[r²SCAN] dipotassium hexafluorostannate (P-3m1, #164): static permittivity = 7.4